MgP3O9 (Cc, no. 9) was studied in r2SCAN, where its elastic constant C44 equals 40.6 GPa, its elastic constant C55 equals 31.7 GPa, its elastic constant C66 equals 43.8 GPa, its elastic constant C15 equals -14.4 GPa, its elastic constant C25 equals -1.9 GPa and its elastic constant C35 equals -11.9 GPa.

Al3Sc5Ca (P63/mcm, no. 193) was studied in r2SCAN, where its elastic constant C11 equals 136 GPa, its elastic constant C12 equals 46.0 GPa, its elastic constant C13 equals 23.9 GPa, its elastic constant C33 equals 121 GPa and its elastic constant C44 equals 47.2 GPa.